DFT results

With GLLB-SC, we obtain for monoclinic O5 Ta1 V1 [P2/m] (+3% biaxial strain in the (001) plane, other dimensions held) (remark: doubtful) a mean electron mass of 1.70 m_e.

Calculations on orthorhombic Au1 Co1 Mn1 Ni5 [Pmmm] with DFT-PBEsol yield a density of 10.95 g/cm³, a mean distance to the nearest neighbour of 2.481 Å, a lattice constant a of 3.550 Å, a lattice constant b of 5.053 Å, a lattice constant c of 5.107 Å and a mean distance from the Au site to its 12 nearest neighbours of 2.559 Å.

Experiment gives As1 Mn1 Ru1 (Fe2P type, P-62m) at ambient pressure a saturation moment per atom of 1.3 μB. Calculations on hexagonal As1 Mn1 Ru1 [P-62m] (at 3 GPa) with DFT-PBE yield a net moment of 1.32 μB/atom.

Calculations on tetragonal C5 N8 Sn1 [I-4] with MS2 yield a theoretical smallest direct gap of 1.508 eV.

With DFT-r2SCAN, we obtain for monoclinic O1 P1 Ta1 [P2_1/c] a volume of 14.4 Å³/atom.

Calculations on SrO2 [I4/mmm] with PBE0 yield a theoretical smallest direct gap of 5.449 eV.

Calculations on an atomically thin sheet of Ge1 Sb2 Se1 Te3 (+2.4% uniaxial strain in its plane, at right angles to a shortest lattice vector) with PBE0@PBE yield a theoretical smallest direct gap of 1.407 eV.

With GFN1-xTB (tight binding), we obtain for trigonal ordered NbS0.5Se1.5 [P3m1] a volume of 17.2 Å³/atom.

Calculations on cubic Fe1 Ge1 O6 Pb1 Ta1 [F-43m] with PET-OMat-S (machine-learned potential) yield a volume of 12.3 Å³/atom.

With DFT-PBEsol, we obtain for trigonal C2 Si1 Ta1 [P3m1] (-1.2% biaxial strain in the (0001) plane) a lattice constant a of 3.155 Å, a lattice constant c of 16.59 Å, a density of 8.119 g/cm³, a mean distance to the nearest neighbour of 1.951 Å, a shortest distance from C to its first shell of neighbours of 1.894 Å and a longest distance from C to its first shell of neighbours of 2.144 Å.

With MACE-MPA-0 (machine-learned potential), we obtain for monoclinic Cd1 Mg3 O6 Zn2 [Cm] (+1.2% biaxial strain in the (001) plane) an energy relative to the unstrained cell of 1.917 meV/atom and a mean in-plane stress, positive in tension of 1.939 GPa.

Calculations on In2Ga2AlP5 [C2] (C2 order) with GFN1-xTB (tight binding) yield a bulk modulus of 72 GPa.

With DFT-PBE, we obtain for Cr3S4-type triiron tetraselenide (no spin) a density of states within about 0.4 eV of the Fermi level of 1.022 states/eV per atom and an energy relative to the ferromagnetic start of 55.13 meV per Fe atom.

With DFT-PBE, we obtain for rhombohedral sodium bifluoride [R-3m] (-3.6% uniaxial strain along [0001]) a theoretical smallest direct gap of 6.981 eV.

Calculations on cubic gallium bismuthide [F-43m] (on the lattice of GaSb) with SevenNet-0 (machine-learned potential) yield a longitudinal speed of sound in a polycrystal of 3.079 km/s, a transverse speed of sound in a polycrystal of 1.166 km/s and an elastic Debye temperature of 126.6 K.

With SevenNet-l3i5 (machine-learned potential), we obtain for half-Heusler MgNiBi a volume of 20.6 Å³/atom.